Simulation summary

Experiment gives YbTe (Fm-3m) a zone-centre TO phonon of 98 cm⁻¹ (IR).
Q: What does r2SCAN+rVV10 give for YbTe (Fm-3m) (remark: without LO-TO splitting)?
A: The highest optical phonon frequency at Γ is 123 cm^-1.